DFT results

- amorphous SiO2 with 4.1 Si-CH3 groups/nm², surface C atom (bonded to 3 H, and to C of the adsorbate; 1.1 Å above the adsorbate-free surface's top heavy atom) beside reacted HCOOH (turned into C2H5O2 (with CH3 from the slab, on Si)), surface coverage 0.69 nm⁻²: r2SCAN+rVV10 (remark: one small patch, and a learned potential made the glass; other products may be lower) internuclear distance of the carbon-hydrogen bond 1.09 Å, bond length from surface C to adsorbate C 1.51 Å